Computed values

[DFT-r2SCAN] Cs3F3MoO3 in R3, W substituting for Mo (W_Mo), site fraction 1/4 (remark: doubtful: two programs disagree under PBEsol): energy of substitution = -0.8 eV
[PET-OMat-S (machine-learned potential)] InSc7 in Fm-3m, Hf substituting for Sc (Hf_Sc) (next to 2 In and 10 Sc), site fraction 1/28: energy of substitution = 0.2 eV
[LAK] CsK2Au3Sb2 in R-3m, Ba substituting for Cs, 1 in 4 (remark: doubtful: it includes the strain energy of another functional's geometry): energy of substitution = 0.4 eV
[DFT-PBEsol] baddeleyite (O2Zr), Ce substituting for Zr (Ce_Zr), site fraction 1/8: energy of substitution = 0.8 eV